Computed values

KYAg10 (space group P6/mmm, No. 191) was studied in GGA-PBEsol, where its calculated electronic band gap equals 0.0 eV.
ε-GaTe (space group P-6m2) was studied in GGA-PBE, where its calculated electronic band gap equals 0.2 eV. Experimentally, GaTe (C2/m) has a band gap of 1.66 eV (298 K).
ilmenite NaSbO3 (space group R-3, No. 148) (+2.4% biaxial strain in the (0001) plane, other dimensions held) was studied in HSE06@PBE, where its calculated electronic band gap equals 3.8 eV. Experiment gives unstrained NaSbO3 (ilmenite, R-3) a band gap of 3.6 eV.
Within WC, Fe2Co3Ni3 (space group R-3m, No. 166) is found to have a calculated electronic band gap of 0.0 eV.
Cu3BrI2 (space group Cm, No. 8) (Cm order) was studied in PBE+D3(BJ), where its calculated electronic band gap equals 0.8 eV.
ordered MgS0.75Te0.25 (space group Pm, No. 6) (+1.5% uniaxial strain along [010]) was studied in RPBE, where its calculated electronic band gap equals 2.4 eV.
Within r²SCAN, Ga5AlP2As4 (space group R3) (at 6 GPa) is found to have a calculated electronic band gap of 1.5 eV.
Hf2W3N5 (space group I4/mmm, No. 139) was studied in LDA, where its calculated electronic band gap equals 0.0 eV.